We ran DFT-LDA on Be-Zr co-doped wurtzite GaN with 25% Be and 25% Zr on the cation sites (stress-free, one quasi-random Ga24Be12Zr12N48 cell) (remark: not checked against measurements) and found that its piezoelectric coupling coefficient kt^2 is 5.8 %.
We ran DFT (PBEsol) on wurtzite ZnO doped with Sc (12.5% of cation sites), charge-compensated by cation vacancies (6.25% of cation sites) (stress-free, one quasi-random Zn39Sc6O48 cell) (remark: not checked against measurements) and found that its piezoelectric coupling coefficient kt^2 is 12.9 %.